First-principles data

| crystal | symmetry | system | method | remark | result |
|---|---|---|---|---|---|
| MgAu5Cu4 | P4/mmm | neutral Cu-on-Mg antisite, 40-atom cell | GGA-PBEsol | - | density of states within about 0.4 eV of the Fermi level 0.292 states/eV per atom |
| Cu₂Sr₂SSeF₂ | P4mm, #99 | zinc substitutional on copper (Zn_Cu), on 1 of 8 sublattice sites | vdW-DF3-opt1 | - | substitution energy 1.15 eV |
| ReGe₁₁N₁₂O₆ | P1, #1 | - | HSE | - | lattice constant a 7.531 Å; lattice constant b 7.590 Å; lattice constant c 7.787 Å |
| CsCl-type InY | - | - | rMS-RPBEl | - | density of states within about 0.4 eV of the Fermi level 0.583 states/eV per atom |
| scheelite zirconium orthogermanate | - | calcium substitutional on zirconium (Ca_Zr), on 1 of 4 sublattice sites | DFT-LDA | - | net spin moment of the cell 2 μB; largest spin moment on one atom 0.232 μB |
| MnAl3 | P42/mnm | (100) surface, 12.4 Å film | r2SCAN+rVV10 | - | density of states within about 0.2 eV of the Fermi level 0.308 states/eV per atom; spin polarisation near the Fermi level 34.42 %; largest spin moment on one atom 4.048 μB |
| Ni₆ZrGe₆ | P3̄1m, #162 | gallium substitutional on germanium (Ga_Ge) (site 2 of 3), on 1 of 18 sublattice sites | HSE | doubtful: it includes the strain energy of another functional's geometry | substitution energy -0.31 eV |
| Ir12CoNi2 | I4/m | - | GGA-PBEsol | - | volume 13.4 Å³ per atom |
| Al₄CuAg | P3m1, #156 | (112̄0) facet, 8.5 Å slab | MVS | doubtful | density of states within about 0.2 eV of the Fermi level 0.272 states/eV per atom |
| BiGaCo₂Nb₂ | I4̄2d, #122 | neutral niobium-on-gallium antisite (Nb_Ga), 24 atoms per supercell, pure elements as reference | vdW-DF | doubtful: it includes the strain energy of another functional's geometry | formation energy 2.97 eV |
| CdTlNaTe₂ | C2/m, #12 | indium substitutional on cadmium (In_Cd), on 1 of 6 sublattice sites | vdW-DF | doubtful: it includes the strain energy of another functional's geometry | substitution energy 0.58 eV |
| Ru₃NbTi₂ | P4/mmm, #123 | - | HSE | - | calculated band gap 0.00 eV |